Computed values

Ge2Ni3 (Pmma, #51); r2SCAN; Fermi-level density of states: 0.52 per eV per atom
LuNiAl4 (Cmcm); r2SCAN; Fermi-level density of states: 0.30 per eV per atom
AsBi3Se2 (C2/c, #15); r²SCAN+rVV10; Fermi-level density of states: 0.50 per eV per atom
NiPtRhTa (I-4m2, #119); r2SCAN; Fermi-level density of states: 0.70 per eV per atom
Ag6F12U (R-3, #148); r2SCAN; Fermi-level density of states: 0.36 per eV per atom
ordered MgIn0.5Al0.5 (Pmmm, #47); r2SCAN; Fermi-level density of states: 0.36 per eV per atom
FeCo14Zn (Amm2); r2SCAN; Fermi-level density of states: 0.80 per eV per atom
Ba2LaSe4Y (P2/m, #10); r²SCAN+rVV10; Fermi-level density of states: 0.40 per eV per atom